[DFT-HSE06] Lu3InO6 (R-3, no. 148): theoretical energy gap = 4.9 eV